According to r²SCAN, Sb_Sn in Ca₃Ir₄Sn₄ (I-42m, tetragonal) (1 in 12) has a DOS near EF (about ±0.4 eV) of 0.425 states/eV per atom.
At the r2SCAN+SOC level, Al₇Cd₆GaPt₂Sr₄ (I-42m, tetragonal) (remark: doubtful) shows a DOS near EF (about ±0.4 eV) of 0.404 states/eV per atom.